Simulation summary

With PBEsol, we obtain for interstitial He in Cu4Si [I4/m] an E_bind (single He interstitial) of -3.90 eV, a volume change on inserting one He atom of 12.2 Å^3 and a change in total magnetic moment of the cell on adding one He atom of 0.00 μ_B.
Calculations on Heᵢ in Zr₈C₃N₂ [C2/m] with r2SCAN yield an E_bind (single He interstitial) of -2.21 eV, a volume change on inserting one He atom of 4.5 Å^3 and a change in total magnetic moment of the cell on adding one He atom of 0.00 μ_B.
Calculations on Heᵢ in intermetallic Mg₁₇GaAl₁₁ [Cm] with r2SCAN yield an E_bind (single He interstitial) of -1.80 eV, a volume change on inserting one He atom of 12.7 Å^3 and a change in total magnetic moment of the cell on adding one He atom of 0.00 μ_B.
Calculations on Heᵢ in intermetallic BaAu₂Zn₃ [C2/m] with r2SCAN yield an E_bind (single He interstitial) of -0.56 eV, a volume change on inserting one He atom of 7.0 Å^3 and a change in total magnetic moment of the cell on adding one He atom of 0.00 μ_B.